GdRu2Si2 [I4/mmm]
functional: DFT (r2SCAN)
crystal density: 8.25 g/cm³
decomposition energy (negative if stable): -167 meV per atom
atomization energy per atom: 6.13 eV/atom
electronic DOS g(EF): 0.46 per eV per atom

HfTi2Mo2 [I4/mmm]
functional: DFT (PBE)
crystal density: 8.93 g/cm³
atomization energy per atom: 5.95 eV/atom
electronic DOS g(EF): 1.50 per eV per atom

Cs₂HfS₃ [C2/m]
functional: DFT (PBE)
crystal density: 3.82 g/cm³
decomposition energy (negative if stable): 68 meV per atom
atomization energy per atom: 4.30 eV/atom

CrNi₂B₄ [Immm]
functional: DFT (r2SCAN)
crystal density: 6.43 g/cm³
decomposition energy (negative if stable): 11 meV per atom
atomization energy per atom: 5.66 eV/atom
electronic DOS g(EF): 0.33 per eV per atom

Li₂CrF₄ [Immm]
functional: r2SCAN+U
crystal density: 2.77 g/cm³

CuCo3GaSe5 [C222]
functional: DFT (r2SCAN)
crystal density: 5.48 g/cm³
atomization energy per atom: 3.77 eV/atom

Cs2KP [Pmmn]
functional: r2SCAN+rVV10
crystal density: 3.71 g/cm³
decomposition energy (negative if stable): 71 meV per atom
atomization energy per atom: 1.80 eV/atom

BaCoSe2 [P4/nmm]
functional: DFT (r2SCAN)
crystal density: 5.76 g/cm³
atomization energy per atom: 4.23 eV/atom

SBr2 [Aea2]
functional: r2SCAN+D4
crystal density: 3.24 g/cm³
decomposition energy (negative if stable): 137 meV per atom

MnGeO3 [Pnma]
functional: r2SCAN+U
crystal density: 6.01 g/cm³
decomposition energy (negative if stable): 75 meV per atom
experiment: MnGeO3 (orthopyroxene, Pbca): density = 4.777 g/cm³ (calculated from lattice constants, X-ray diffraction)

Pb2InTaO6 [Fm-3m]
functional: r2SCAN+rVV10
crystal density: 9.79 g/cm³
decomposition energy (negative if stable): 60 meV per atom
atomization energy per atom: 5.52 eV/atom

Pd2CuGa6 [P-3m1]
functional: DFT (r2SCAN)
crystal density: 7.64 g/cm³
decomposition energy (negative if stable): 9 meV per atom
atomization energy per atom: 3.57 eV/atom
electronic DOS g(EF): 0.31 per eV per atom

NaSr3RuO6 [R-3c]
functional: DFT (r2SCAN)
crystal density: 5.20 g/cm³
decomposition energy (negative if stable): -86 meV per atom
atomization energy per atom: 5.14 eV/atom

Li₂CdSn [F4̄3m]
functional: DFT (r2SCAN)
crystal density: 5.25 g/cm³
decomposition energy (negative if stable): -34 meV per atom
atomization energy per atom: 2.23 eV/atom
electronic DOS g(EF): 0.04 per eV per atom

K₃Bi₈ [P4̄m2]
functional: DFT (r2SCAN)
crystal density: 7.05 g/cm³
atomization energy per atom: 2.14 eV/atom
electronic DOS g(EF): 0.456 per eV per atom

Sr₄MnO₅ [C2/m]
functional: r2SCAN+U
crystal density: 4.76 g/cm³
decomposition energy (negative if stable): 59 meV per atom

VReCl6 [P31m]
functional: r2SCAN+U+rVV10
crystal density: 3.90 g/cm³
decomposition energy (negative if stable): 24 meV per atom

RbKS [P4̄3m]
functional: DFT (r2SCAN)
crystal density: 2.38 g/cm³
decomposition energy (negative if stable): 13 meV per atom
atomization energy per atom: 2.75 eV/atom

NiCo₂O₂F₄ [P4₂/mnm]
functional: r2SCAN+U
crystal density: 4.92 g/cm³
decomposition energy (negative if stable): 168 meV per atom

VIr₇ [P4/mmm]
functional: DFT (PBE)
crystal density: 20.26 g/cm³
atomization energy per atom: 7.31 eV/atom
electronic DOS g(EF): 0.89 per eV per atom

CaLaAlO₄ [I4mm]
functional: DFT (r2SCAN)
crystal density: 5.30 g/cm³
decomposition energy (negative if stable): 29 meV per atom
atomization energy per atom: 6.47 eV/atom

beta-zinc pyrovanadate [C2/m]
functional: r2SCAN+U
crystal density: 4.30 g/cm³
decomposition energy (negative if stable): 22 meV per atom

KNb(PO₄)₂ [C2/m]
functional: DFT (r2SCAN)
crystal density: 2.97 g/cm³
decomposition energy (negative if stable): -3 meV per atom
atomization energy per atom: 5.66 eV/atom

CsTa(PO₄)₂ [R3̄]
functional: DFT (r2SCAN)
crystal density: 4.19 g/cm³
decomposition energy (negative if stable): -21 meV per atom
atomization energy per atom: 5.86 eV/atom